Computed values

β-SiC, hydrogen-phosphorus pair (H_i–P_Si), 3C polytype, charge +1, spin 1/2, about C3v symmetry, nucleus: C with 4 Si at 1.87 to 1.90 Å, 3.56 Å from the atom with the most spin, mean of 3 alike by HSE06 (remark: this charge is never the stable one) → ¹³C hyperfine tensor eigenvalue with the smallest absolute value 7.08 MHz, ¹³C hyperfine principal value A2 (intermediate in magnitude) 7.12 MHz, largest-magnitude principal value of the ¹³C hyperfine tensor 7.76 MHz, core-polarization contribution to the ¹³C isotropic hyperfine coupling constant 0.28 MHz